crystal  functional  remark  bond dissociation energy at 0 K [eV]
the gas-phase dissociation InH2(NEt2) → InH(NEt2) + H  PBE0-D3(BJ)//ωB97X-D3(BJ)  not checked against measurements  2.89